Cd$_2$Hg$_3$STe$_4$ (Cm); DFT-r2SCAN; min. Cd–1NN distance 2.546 angstrom; longest center-to-vertex distance in the Cd coordination polyhedron 2.861 angstrom
PbHg$_7$SSe$_7$ (P3m1); DFT (LDA) (remark: doubtful: it includes the strain energy of another functional's geometry); ΔH$_f$ -0.20 eV atom⁻¹
Cs3SO4F (P-43m); DFT-PBEsol; polycrystalline Poisson's ratio ν (Hill average) 0.307; longitudinal sound velocity v$_l$ (polycrystalline) 3.167 km/s; isotropic aggregate V$_S$ 1.672 km/s; Θ$_D$ (elastic) 196.5 K
Nb$_2$V$_3$Fe (R-3m); DFT-HSE06; elastic stiffness coefficient c$_{44}$ 92.41 GPa; polycrystalline Poisson's ratio ν (Hill average) 0.329; longitudinal sound velocity v$_l$ (polycrystalline) 6.703 km/s; isotropic aggregate V$_S$ 3.381 km/s; Θ$_D$ (elastic) 465.4 K
Mg$_2$SnGeAs$_4$ (I-4); PBEsol+D3(BJ); calculated E$_g$ 0.58 eV
RbKCd$_2$P$_2$ (P-3m1); BEEF-vdW (remark: without LO-TO splitting); highest phonon wavenumber at q = 0 (without LO–TO splitting) 250 cm-1
CaBiO$_2$I (I4mm); DFT-HSE06; ΔH$_f$ -1.86 eV atom⁻¹
ScZrRuRh (F-43m); DFT-HSE06; compression modulus 176 GPa
Ir$_2$PtNi (I-4m2); HSEsol; electronic density of states near the Fermi level (within about 0.2 eV) 0.816 states/eV per atom; average Fermi velocity 4.703 10⁵ m/s
YCo$_2$Ge$_2$ (I4/mmm), +3% biaxial strain in the (001) plane; AM05; lowest zone-centre optic mode frequency (negative when imaginary) 118.3 cm-1
AlGaSb$_2$ (R3m), 2 + 2 superlattice; PET-MAD-S 1.6 (machine-learned potential); cell volume per atom 29.2 Å³/atom
oxygen (P4$_2$/mnm), at 4.5 GPa; DFT (LDA); calculated E$_g$ 0.00 eV
SrBeSbH (P3m1); AFQMC; crystal binding energy relative to isolated atoms 3.324 eV atom⁻¹
Sc$_2$PSe (P4/mmm); HSEsol; calculated E$_g$ 0.00 eV
NaLaAuBi (F-43m); PET-OMat-S (machine-learned potential); longitudinal sound velocity v$_l$ (polycrystalline) 2.761 km/s; isotropic aggregate V$_S$ 1.381 km/s; Θ$_D$ (elastic) 151.5 K
TiVMo2O6 (R3); DFT (LDA) (remark: doubtful: it includes the strain energy of another functional's geometry); ΔH$_f$ -2.39 eV atom⁻¹
SrMg$_2$As$_2$ (I4/mmm); DFT-PBEsol; compression modulus 45 GPa
ZrZnGa (F-43m); DFT (LDA); calculated E$_g$ 0.00 eV
CdZn$_6$Te$_7$ (R3m); DFT-PBEsol (remark: doubtful); mean clamped-ion dielectric constant 9.126; long-wavelength index of refraction (isotropic average) 3.021
TiPtCu$_2$ (Cmcm); DFT-PBEsol; ΔH$_f$ -0.41 eV atom⁻¹
Ga6N4PAs (P3m1); PET-OMAD-S (machine-learned potential); compression modulus 121 GPa
AgHg2AlSe2S2 (Cm); HISS (remark: doubtful); hole effective mass (harmonic mean over directions) 0.483 m0
Sb2SO6 (C2/c); MACE-MPA-0+D3(BJ) (machine-learned potential); lowest zone-centre optic mode frequency (negative when imaginary) 46.16 cm-1
In$_2$Al$_5$As$_4$P$_3$ (R3m), +0.5% biaxial strain in the (0001) plane; DFT-PBEsol; cell volume per atom 23.3 Å³/atom
InPtPd$_2$ (P4/mmm); PET-OMAD-S (machine-learned potential); lowest zone-centre optic mode frequency (negative when imaginary) 106.8 cm-1
wolframite InTaO4 (P2/c), -0.5% biaxial strain in the (001) plane; DFT-r2SCAN; calculated E$_g$ 4.29 eV
In$_5$GaN$_6$ (C222); DFT-PBEsol; compression modulus 143 GPa
Ti$_2$AgAl$_3$ (P3m1); MS0; cell volume per atom 16.8 Å³/atom
HfSc$_3$Ta$_4$Ga$_4$ (I4mm), -4.5% uniaxial strain along [100]; DFT-PBEsol; electronic density of states near the Fermi level (within about 0.4 eV) 0.782 states/eV per atom; uniaxial stress (tension positive) -12.71 GPa
Cs$_2$SrF$_4$ (I4/mmm), +1% biaxial strain in the (001) plane, other dimensions held; WC; calculated minimum direct band gap 5.746 eV
TiNbMoGe (P4mm); DFT-HSE06 (remark: without LO-TO splitting); highest phonon wavenumber at q = 0 (without LO–TO splitting) 280 cm-1
In$_2$Al$_3$AsBi$_4$ (R3m); DFT-r2SCAN (remark: without LO-TO splitting); highest phonon wavenumber at q = 0 (without LO–TO splitting) 298 cm-1